Computed values

Crystal & Space group & System & Theory & Remark & Result \\
\hline
AlGaBeO$_{4}$ & Pnma & - & r²SCAN with the gap of HSE06, with independent particles & - & largest principal refractive index in the long-wavelength limit 1.77; single-oscillator energy E$_{0}$ 13.2 eV \\
ordered Mg$_{0.5}$Hg$_{0.5}$SiAs$_{2}$ & I-4 & - & HSE06 & - & computed direct gap E$_{g}$^dir 1.49 eV; computed E$_{g}$ (with SOC) 1.42 eV; ρ 5.10 g/cm³; energy relative to the most stable decomposition products 7 meV atom⁻¹ \\
Ge$_{3}$Te$_{2}$Se$_{6}$ & Cccm & - & r²SCAN+rVV10 & - & width of the transparency window above the lowest plasmon 0.00 eV; width of the hyperbolic energy window 1.25 eV; chroma C* 6; CIELAB lightness 52; CIELAB a* -3; CIE b* -5 \\
Cu2Sc2O2SeS & P4mm & temperature: 600, bands: hse06, doping: 21 & Boltzmann transport at a constant relaxation time (r²SCAN's bands fitted to HSE06's, with spin-orbit coupling) & - & Seebeck coefficient at 600 K and an electron concentration of 10²¹ cm⁻³ in the constant relaxation time approximation -139 uV/K; electron transport effective mass at 600 K and a carrier density of 10²¹ cm⁻³ 1.55 mₑ; Fermi surface complexity factor at an electron concentration of 10²¹ cm⁻³ and 600 K 2.3; maximum n-type power factor at 600 K (τ = 10 fs) 35.1 μW/(cm K²); best-axis power factor S²σ at optimal electron doping at 600 K for a relaxation time of 10 fs 38.7 μW/(cm K²); n-type power factor anisotropy at 600 K (best-axis peak over worst-axis value at the same doping) 1.2 \\
HgBa$_{2}$F$_{6}$ & P-3m1 & - & r²SCAN0 & without LO-TO splitting & maximum zone-center phonon frequency (no LO-TO splitting) 449 cm-1 \\
AlTcGe & I4mm & temperature: 300 & r²SCAN & - & largest eigenvalue of κ$_{lat}$ (r2SCAN, phonon BTE, T = 300 K) 21.53 W/m·K; average LTC at 300 K excluding isotope scattering, from r2SCAN Boltzmann transport calculations 20.44 W/m·K; relative weight of four-phonon processes in the scattering of heat-conducting phonons at 300 K (r2SCAN Boltzmann transport) 5.6 %; phonon MFP at 50% of cumulative κ$_{L}$ at 300 K from the Boltzmann transport equation with r2SCAN 41.3 nm; lattice thermal conductivity along the a axis at 300 K from the Boltzmann transport equation with r2SCAN 21.53 W/m·K; component of the lattice thermal conductivity tensor along b at 300 K (DFT-r2SCAN, BTE) 21.53 W/m·K \\
Ag$_{2}$YLi$_{2}$Te$_{4}$ & P-3m1 & - & optB86b-vdW & - & formation energy from the elements -0.74 eV atom⁻¹ \\
ordered Na$_{0.5}$Li$_{1.5}$BeF$_{4}$ & Pmma & - & r²SCAN & - & atomic volume 9.9 A^3/atom \\
Tc$_{15}$CrZr$_{4}$MgSc$_{3}$ & P3m1 & - & r²SCAN & - & ρ 8.45 g/cm³; atomization energy per atom 5.86 eV atom⁻¹; D(E$_{F}$) 0.898 per eV per atom \\
pyrite-type MgTe2 & Pa-3 & (100) surface & r²SCAN & - & surface energy 0.28 J/m² \\
Al$_{2}$GeO$_{5}$ & Cmcm & - & r²SCAN & - & ρ 4.35 g/cm³; energy relative to the most stable decomposition products 58 meV atom⁻¹; atomization energy per atom 5.86 eV atom⁻¹ \\
NbBiO$_{4}$ & P2/c & - & HSE06, on the structure from r²SCAN+rVV10 & - & high-frequency dielectric constant (HSE06) 5.87 \\
Zn$_{2}$Ba$_{3}$Ge$_{4}$ & P-62m & - & r²SCAN & - & ρ 5.60 g/cm³; energy relative to the most stable decomposition products -8 meV atom⁻¹; atomization energy per atom 3.35 eV atom⁻¹; D(E$_{F}$) 0.38 per eV per atom \\
AlInZn$_{4}$MgO$_{8}$ & Pm & - & r²SCAN & - & ρ 5.35 g/cm³; energy relative to the most stable decomposition products 20 meV atom⁻¹; atomization energy per atom 4.55 eV atom⁻¹ \\
(0001)-oriented Al$_{2}$PSe surface & P-3m1 & - & r²SCAN+rVV10 & - & valence band maximum below the vacuum level 5.05 eV \\
Mg$_{4}$B$_{6}$O$_{12}$S & I-43m & - & HSE06 & - & computed direct gap E$_{g}$^dir 7.29 eV \\